Computed values

Q: What does RPBE//rev-vdW-DF2 give for SiH2Cl2(ads) → SiHCl2(ads) + H(ads) on TiSi(210) (Si termination, b < c < a setting) (remark: not checked against measurements)?
A: The energy of reaction with all species adsorbed separately is -0.14 eV.

Q: What does CCSD(T)//ωB97X-D3(BJ) give for the polar dissociation of an isolated VO(NH2) molecule to V(NH2)⁺ and O⁻ by electron impact (remark: not checked against measurements; some of this molecule's thresholds have a large triples correction)?
A: The thermochemical threshold at 0 K is 11.70 eV.

Task: estimate the r2SCAN+rVV10//rev-vdW-DF2 result for splitting of CH3N(C)CH2CNC* into co-products CH3N(C)CH2C* and CN* on the (111) face of nickel (remark: not checked against measurements).
Answer: energy of reaction with all species adsorbed separately -0.54 eV

Q: What does r2SCAN-D4/SMD//B3LYP-D4 give for Si–N bond cleavage in Si(OH)3-NHBH2 (a cluster model of SiBN) by HF together with H3O⁺ in aqueous solution (associative mechanism, 3 additional explicit waters, preformed etchant complex at 1 mol/L) (remark: this method missed its lab check; in ωB97M-V/SMD it lies below a neighboring minimum, so is no barrier from that side)?
A: The Gibbs free energy of TS3 (H transfer) relative to the separated reactants at 25 °C is 51.1 kJ mol⁻¹ and the relative Gibbs energy of TS4 (Si-N bond breaking, 25 °C, separated reactants set to zero) is 22.0 kJ mol⁻¹.